DFT results

* Ir(EtCp)(cod) adsorbed on Ir(111) precovered with 5.0 O per nm², 1.61 nm² cell, cod: 1,5-cyclooctadiene: rev-vdW-DF2 shortest bond from adsorbate C to surface Ir 2.26 Å, longest C-C bond length within the adsorbate 1.54 Å, longest Ir-C bond length within the adsorbate 2.35 Å